{"compound": "rhombohedral HfTeH₂", "space_group": "R3m", "method": "LAK", "remark": "doubtful: it includes the strain energy of another functional's geometry", "ΔEf [eV per atom]": -0.50}
{"compound": "(11-20) rhombohedral Sc₂MgO surface", "space_group": "R3m", "system": "8.0 Å film", "method": "DFT-HSE06", "E_vac − EF [eV]": 3.28}
{"compound": "monoclinic indium sesquioxide (In₂O₃)", "space_group": "C2/m", "experiment": "In2O3 (Ia-3): formation enthalpy = -930.9 kJ/mol (298 K)", "method": "SevenNet-l3i5 (machine-learned potential)", "ΔEf [eV per atom]": -1.48}
{"compound": "cubic yttrium hexaboride (YB₆)", "space_group": "Pm-3m", "system": "Nb_Y, 1 in 8", "method": "DFT-r2SCAN", "remark": "doubtful", "density of states within about 0.4 eV of the Fermi energy [states/eV per atom]": 0.132}
{"compound": "(100) tetragonal GaPdRuZr surface", "space_group": "I-4m2", "system": "8.4 Å film", "method": "DFT-r2SCAN", "E_vac − EF [eV]": 3.99}
{"compound": "orthorhombic TaTe₅", "space_group": "Cmcm", "method": "optB88-vdW", "remark": "doubtful: it includes the strain energy of another functional's geometry", "ΔEf [eV per atom]": -0.08}
{"compound": "orthorhombic AlNi₄Ge", "space_group": "Pmc2₁", "system": "Tl_Al, 1 in 4", "method": "DFT-r2SCAN", "density of states within about 0.4 eV of the Fermi energy [states/eV per atom]": 0.532}
{"compound": "orthorhombic Al₃BP₃As", "space_group": "Pmm2", "system": "Si_P (next to 2 Al and 2 B), 1 in 12", "method": "DFT-HSE06", "unit cell dimension a [Å]": 3.711, "lattice constant b [Å]": 7.437, "c lattice constant [Å]": 5.403, "average distance from the dopant site to its 4 nearest neighbors [Å]": 2.315, "ΔV_atom/V_atom [%]": 0.528}
{"compound": "monoclinic Pd₂RhNi₇", "space_group": "C2", "method": "DFT-r2SCAN", "total magnetic moment per atom [μB per atom]": 0.71}
{"compound": "(100) monoclinic BiAgCsCl₆ surface", "space_group": "C2", "system": "3.6 Å film", "method": "DFT-HSE06", "theoretical energy band gap [eV]": 0.00}
{"compound": "Pt₂Fe₂V", "system": "(001)-oriented slab, about 8 Å thick ({110} on the underlying tetragonal axes)", "method": "mBEEF", "remark": "doubtful", "density of states within about 0.2 eV of the Fermi energy [states/eV per atom]": 0.705, "near-EF spin polarization [%]": -42.93, "maximum atom-resolved spin moment [μ_B]": 3.080}
{"compound": "orthorhombic VTiO₄", "space_group": "Pca2₁", "method": "WC", "maximum atom-resolved spin moment [μ_B]": 0.929}
{"compound": "tetragonal PdTa₈", "space_group": "I4/mmm", "method": "DFT-r2SCAN", "density of states within about 0.2 eV of the Fermi energy [states/eV per atom]": 0.702}
{"compound": "monoclinic Ga₆Co₅Fe", "space_group": "C2/m", "system": "Si_Ga (next to 6 Co and 2 Fe), 1 in 12", "method": "DFT-r2SCAN", "substitution energy [eV]": -0.47}
{"compound": "ilmenite-type LN", "system": "Pd_Li, 1 in 8", "method": "DFT-r2SCAN", "substitution energy [eV]": 5.02}
{"compound": "monoclinic Ga₂Cu₃Y₂", "space_group": "C2/m", "method": "r2SCAN+SOC", "volume [A^3/atom]": 17.8}
{"compound": "(110) tetragonal LaCaS₂ surface", "space_group": "P4/mmm", "system": "14.3 Å film", "method": "HISS+SOC", "theoretical energy band gap [eV]": 0.00}
{"compound": "monoclinic Zr₂Hf₃CN₄", "space_group": "C2/m", "system": "neutral V_Hf (site 1 of 2), 30-atom cell, from the pure elements", "method": "DFT-PBEsol", "energy of formation [eV]": 3.20}
{"compound": "FeCo2", "space_group": "P-3m1", "method": "PBEsol+DMFT", "maximum PM-phase persistent d-shell moment [μ_B]": 2.261, "instantaneous d-shell moment (maximum over sites) [μ_B]": 2.591}
{"compound": "orthorhombic SnZn₅Ti₂", "space_group": "Pbam", "system": "Ag_Zn (site 3 of 3), 1 in 20", "method": "DFT-PBEsol", "substitution energy [eV]": 0.49}
{"compound": "(110) tetragonal CrMo₃ surface", "space_group": "P4/mmm", "system": "6.5 Å film", "method": "DFT-r2SCAN", "average nearest-neighbor distance [Å]": 2.567, "distance between the top and bottom atomic planes of the slab [Å]": 4.322, "shortest interatomic contact [Å]": 2.481}
{"compound": "monoclinic Au₈Pt₄Ca", "space_group": "C2/m", "system": "neutral Auᵢ, 26-atom cell, from the pure elements", "method": "DFT-r2SCAN", "energy of formation [eV]": 1.38}
{"compound": "orthorhombic AgYSrSTe₂", "space_group": "Cmcm", "method": "DFT-PBEsol", "reciprocal of the direction-averaged inverse hole effective mass [m_e]": 0.284, "VRH shear modulus G [GPa]": 29.18, "E_VRH [GPa]": 73.17, "ν_VRH": 0.254, "vL (polycrystal) [km s⁻¹]": 3.856}
{"compound": "orthorhombic AgLaCaSe₃", "space_group": "Cmcm", "system": "neutral Ag_La, 36-atom cell, from the pure elements", "method": "PET-OMat-S (machine-learned potential)", "remark": "doubtful: the cell's symmetry or starting geometry may have kept it from a lower structure", "energy of formation [eV]": 5.99}
{"compound": "Ta2VC2", "space_group": "R-3m", "system": "(11-20) surface, 9.2 Å film", "method": "HISS+SOC", "theoretical energy band gap [eV]": 0.00}
{"compound": "tetragonal MoW₈", "space_group": "I4/mmm", "method": "EAM (force field)", "remark": "without LO-TO splitting", "highest Γ-point phonon frequency [cm⁻¹]": 234}
{"compound": "KBaSb", "space_group": "F-43m", "system": "Si substituting for Sb, 1 in 8", "method": "DFT-r2SCAN", "remark": "doubtful", "maximum atom-resolved spin moment [μ_B]": 0.544}
{"compound": "hexagonal Sn₃RhRu₂U₃", "space_group": "P-6", "method": "DFT (LDA)", "remark": "doubtful: it includes the strain energy of another functional's geometry", "ΔEf [eV per atom]": -0.19}
{"compound": "zinc orthosilicate-V", "space_group": "Imma", "system": "Mg_Zn (site 3 of 3), 1 in 8", "method": "r2SCAN-L", "remark": "doubtful: it includes the strain energy of another functional's geometry", "substitution energy [eV]": -3.04}
{"compound": "MgZn2Te3", "space_group": "C2221", "system": "(110) surface, 5.9 Å film", "method": "HISS", "theoretical minimum vertical band gap [eV]": 3.412}
{"compound": "ZrTeS₄", "system": "Nb_Te in a sheet, 1 in 6", "method": "DFT-PBEsol", "total spin moment per cell [μ_B]": 1, "maximum atom-resolved spin moment [μ_B]": 0.417}
{"compound": "zircon scandium orthovanadate", "system": "Ir_Sc, 1 in 6", "method": "DFT-PBEsol", "substitution energy [eV]": 9.64}